compound, symmetry, system, measured, theory, remark, magnetic moment per atom [Bohr magnetons per atom]
Cs2MoBr5I, I4mm, biaxially strained by -1.5% in the (001) plane, -, DFT-r2SCAN, -, 0.22
intermetallic Mn2Ir4InAl, P4/mmm, -, -, DFT-HSE06, -, 1.08
cesium rubidium cobalt oxide (Cs2RbCoO6), Fm-3m, -, -, r2SCAN+SOC, -, 0.60
intermetallic Co2PdPtNi5, P-1, "P-1-type order, 0% pairs of dissimilar atoms", -, DFT-r2SCAN, -, 0.94
hafnium vanadium sulfide (Hf2VS6), R-3, biaxially strained by -1.5% in the (0001) plane, -, HSE06+D3(BJ), -, 0.11
Mn3FeB3C, Pm, +1.6% biaxial strain in the (001) plane, -, DFT-HSE06, doubtful: it relaxed to a cell whose proportions differ from the given one's by over 8%, 1.52
intermetallic Fe3Co, Immm, -, Fe3Co (phase not stated): saturation moment per atom = 2.5 μB (approximate peak value of Fe-Co alloys near this composition), DFT-PBEsol, -, 2.29
URhIn, P-62m, +0.5% biaxial strain in the (0001) plane, -, DFT-HSE06, -, 0.80
ScCo2Ga, Cmcm, -, ScCo2Ga (Fm-3m): saturation moment per atom = 0.125 μB (at 4.2 or 5 K), HSE12s, -, 0.64
intermetallic Pt2Ni, Cmcm, -, -, PBEsol+SOC, -, 0.33
intermetallic UGa, Cmmm, relaxed from Cmmm, -, LDA (VWN), doubtful, 0.00
intermetallic TiWMoCo, Imm2, "under uniaxial strain of +1% in the [010] direction, other dimensions fixed", -, DFT-r2SCAN, -, 0.36
wolframite-type nickel molybdate, -, -, -, DFT (LDA), -, 0.33
copper zinc cadmium oxide (Cu4ZnCdO8), F-43m, -, -, DFT-PBEsol, -, 0.46
nickel silicide (Ni4Si), P4/nmm, -, -, GAM, -, 0.11
V2PSe2, R-3m, same cell size and shape as Ti2PSe2, -, HLE17, -, 0.64